Computed values

hydroxylated m-HfO2(-111) with terminal and bridging OH coverages of 2.3 and 2.3 nm⁻², C atom (in C12H15HfO; bonded to 3 H and C; one of 2 alike) of the adsorbed product of the step O-Hf(MeCp)2(OMe)* + H2O → O-Hf(MeCp)2(OH)* + MeOH (earlier: Hf(MeCp)2Me(OMe) binds at O-H and loses Me as CH4), adsorption density 0.76 nm⁻² by PBEsol ΔSCF on r²SCAN+rVV10 geometries (remark: not checked against measurements; the product may have lower forms) → core-level C 1s binding-energy shift (relative to C bonded to 3 H and C in gaseous Hf(MeCp)2Me(OMe)) -0.23 eV
unmodified GaN (10-10) surface, ordered monolayer of the amine C6H7N (R-NH2 → RNH2*, R = phenyl), areal density 3.04 nm⁻², 1-molecule supercell by rev-vdW-DF2 (remark: not checked against measurements; protons moved, so the layer isn't quite the equation's product) → energy change per molecule on reaction of the gas with the uncoated surface (negative if energy is released) -2.63 eV, monolayer formation energy per unit area from the uncoated surface and the gas (negative if favourable) -8.0 eV/nm²
Si2Cl6 adsorbed on Si-terminated PtSi(011) (axes b < a < c) precovered with 17.7 Pt per nm², surface cell area 1.58 nm² by rev-vdW-DF2 → net atoms-in-molecules (AIM) charge of the adsorbate 0.07 e, ΔΦ_ads -0.53 eV, highest-frequency harmonic mode of the adsorbate 585 cm^-1
pseudomorphic Al0.25Ga0.75As layer on a GaAs(001) substrate, Al atom (bonded to 4 As at 2.44 to 2.47 Å; 3.2 Å from the defect's centre; 3.5 Å into the Al0.25Ga0.75As from the interface) at interstitial H (charge +1; 5.6 Å into the Al0.25Ga0.75As from the interface) in a stack by r²SCAN ΔSCF on HSE06 geometries (remark: atoms' shifts narrowly missed their lab check; one small model of the interface; the alloy is an ordered stand-in; the frozen core made Al's shifts 12% off in test molecules) → Al 2p BE shift vs. the same atom without the defect 0.30 eV
alpha-quartz silica, F interstitial defect (F_{i}), net magnetization 0 μB (q = +1), 1 μB (q = 0), metastable geometry for q = +1 by DFT-r2SCAN (remark: the same atoms are lower as another defect; one charge would lose its carrier to a band) → mass-weighted lattice relaxation ΔQ between the +1 and 0 charge states 6.76 amu^½ Å, maximum atomic displacement between charge states +1 and 0 0.80 Å
amorphous ternary oxide containing gallium and zinc in a mole ratio of 1 to 2, O atom (bonded to 1 Ga and 3 Zn; 3.07 Å from the defect) at an O vacancy (charge +2; the missing O was bonded to 1 Ga and 2 Zn; nearest metals Zn at 2.1 Å, Zn at 2.1 Å, Ga at 2.5 Å, Zn at 2.9 Å and Zn at 3.3 Å) by HSE06 on r²SCAN geometries (remark: such values missed their lab check; a learned potential made the glass; includes a lasting rearrangement of the glass) → C_Q(¹⁷O) -2.90 MHz
reaction MoH(Cp)* → MoH* + (Cp)* on Si-terminated Mo5Si3(110) by rev-vdW-DF2 (remark: this method puts whole depositions too far uphill) → ΔE of reaction with adsorbates at infinite separation 2.45 eV
otherwise H-passivated Ge(110) surface, reaction SiCl3* + H* → SiCl2* + HCl(g) (elimination from an adsorbed fragment; the group's Cl leaves with the other site's H) at two bonded surface atoms (Ge-SiCl3 and Ge-H), 1.36 nm² surface cell by rev-vdW-DF2//r²SCAN+rVV10 (remark: not checked against measurements; a state with two lone dangling bonds may have a lower, spin-polarized form) → activation energy barrier (E_a) 2.06 eV, overall barrier height, largest energy difference between any state and a later, higher one, counting desorption 2.14 eV
the reaction Cu(dmap)2* → Cu(CH3N(CH2)CH2CH(CH3)O)(dmap)* + H* on Al/Cu-terminated θ-CuAl2(101), dmap: 1-dimethylamino-2-propoxide by harmonic transition-state theory on optB88-vdW//rev-vdW-DF2 (remark: the same calculation in rev-vdW-DF2 missed its lab check on barriers; a bond is so stretched that an adsorbate may be little more than its pieces; it probably has a faster way to split) → log10 k_fwd (s⁻¹) at 200 °C -8.4, log10 k_fwd (s⁻¹) at 300 °C -4.9, log10 k_fwd (s⁻¹) at 400 °C -2.3
sapphire (alumina), W dopant on an Al site (W_{Al}), N↑ − N↓ equivalent to 2 μB at q = -1 and 1 μB at q = -2 by HISS (remark: one charge is never the lowest (negative U); a lower state was found) → mass-weighted lattice relaxation ΔQ between the -1 and -2 charge states 5.81 amu^½ Å, maximum atomic displacement between charge states -1 and -2 0.53 Å
the aqueous oxidation of the Ge-Ge bond of Ge(GeH3)2(OH)-GeH3 (a cluster model of germanium) by H2O2, 3 further explicit waters, etchant at 1 mol/L, one-step oxidation by B3LYP-D4/C-PCM (remark: this method missed its lab check; ωB97M-V's barriers for Ge and SiGe are far above those from measured etch rates) → G(top) − G(bottom) at 25 °C for the two points that set the ωB97M-V barrier 139.8 kJ mol⁻¹
gaseous InH3(SMe2), name: (dimethyl sulfide)trihydridoindium by binary-encounter-Bethe (BEB) theory on G0W0 levels//ωB97X-D3(BJ) (remark: not checked against measurements) → electron ionization (EI) cross-section peak energy 68 eV
β-silicon nitride [#176], B–vacancy defect pair (B_{Si}–V_{N}), on N bonded to 3 Si at 1.73 Å on average, magnetization 1 μB per cell at charge -1 and 0 μB per cell at charge -2 by HISS (remark: one charge is never the lowest (negative U); the pair isn't bound at some charges; one vibration describes it poorly; such values missed their lab check) → S_HR in charge state -1, from the geometry of charge state -2 46, 1D effective phonon energy ħΩ, charge -1, -1/-2 CCD 45 meV, S_HR in charge state -2, from the geometry of charge state -1 34, 1D effective phonon energy ħΩ, charge -2, -1/-2 CCD 53 meV, luminescence band width at 0 K for capture of a hole by the defect with charge -2 0.59 eV
aqueous-phase dissociation according to [Hg(C2HO4)(H2O)5]⁺ ⇄ H⁺ + [Hg(C2O4)(H2O)3] + 2 H2O, ligand, in any protonation state: oxalate by DLPNO-CCSD(T)/CBS//B3LYP-D4 plus ωB97M-V/SMD solvation with no outer waters and a literature proton hydration energy (remark: the same calculation in ωB97M-V/SMD missed its lab check; the method's mean absolute error on like measurements is 4.4 log units) → acid dissociation constant (pKa) at 25 °C -2.9
monoclinic IGZO (InGaZnO4) [#10], Zn–vacancy defect pair (Zn_{Ga}–V_{Ga}), cation-ordered structure, total magnetic moment 2 μB for q = 0 and 1 μB for q = -1 by DFT-HSE06 → (0/-) level relative to the valence band maximum 1.60 eV, (0/-) level's depth below the conduction band minimum 1.42 eV
2×1-reconstructed diamond(001) surface, otherwise fully H-terminated, reaction H2O(g) → OH* + H* (dissociative adsorption) at the two atoms of one dimer (bare C and bare C), 1.01 nm² surface cell by r²SCAN+rVV10 → R(O-C) in the transition-state geometry, new bond 1.83 Å, R(H-C) in the transition-state geometry, new bond 1.77 Å, TS bond length of the O–H bond that is cleaved 1.07 Å, lower bound on the imaginary vibrational wavenumber of the transition state 661 cm^-1